{"compound": "substitutional gold on an palladium site in a-Pd80Si20", "system": "mean over sites", "method": "RPBE on r2SCAN geometries", "remark": "not checked against measurements; a learned potential made the glass; sites were chosen for an easy hop of the host's atom", "binding energy to a neighbouring Pd vacancy (positive if they attract) [eV]": 0.04, "barrier to hop into a neighbouring Pd vacancy [eV]": 0.22}